orthorhombic K3NbO3(O2) (space group Pnma), (011) surface plane / r²SCAN / ionization potential 5.17 eV
hexagonal In2Si4O9 (space group P63/m), (12-30) surface plane / r²SCAN / ionization potential 5.12 eV
tetragonal HgZn3Te4 (mercury zinc telluride) (space group I-42m), (102) surface plane / r2SCAN+rVV10 / ionization potential 5.32 eV
monoclinic Cs4ZnSe3 (cesium zinc selenide) (space group P21/m), (001) surface plane / r²SCAN / ionization potential 2.67 eV